r2SCAN meta-GGA gives the point defect Ta(Zr) in HgZr in P4/mmm (1 out of 16) a lattice constant a of 3.136 Å, a lattice constant c of 4.271 Å, a mean distance from the doped site to its 12 nearest neighbours of 3.059 Å and a change in volume per atom of -0.835 %.

r2SCAN meta-GGA predicts that a (101)-oriented surface of In4PdZn in P4/mmm (d_slab = 11.1 Å) has a surface energy of 0.71 J/m².

r2SCAN+SOC gives the point defect B(i)^{0} in AgAu5 in Amm2 (cell size N_atoms = 36) a density of states within about 0.4 eV of the Fermi level of 0.283 states/eV per atom.

r2SCAN meta-GGA gives the point defect Co(In) in wurtzite InN in P6_3mc (1 out of 18) a net spin moment of the cell of 4.075 μB and a largest spin moment on one atom of 2.813 μB.